Compound & Symmetry & System & Method & Result \\
\hline
Ti₂CN & I4₁/amd, No. 141 & V_N–B complex, B next to 6 Ti, one C atom moved from its own site to a site of N & r2SCAN meta-GGA & partial charge on boron from Bader analysis -1.61 e; B Bader volume 12.5 Å3 \\
hexagonal boron nitride & - & nitrogen–oxygen complex (N_B–O_N), at the measured lattice, charge -1 & r2SCAN meta-GGA & Bader charge of one B atom 3.1 Å from the defect center 2.21 e; Bader charge of one B atom 3.2 Å from the defect center 2.21 e; N Bader charge (mean of 2 atoms, 3.2 Å from defect centre) -2.23 e; Bader charge of one N atom 3.5 Å from the defect center -2.21 e; Bader charge of one N atom 3.6 Å from the defect center -2.22 e; Bader charge of one B atom 5.1 Å from the defect center 2.22 e \\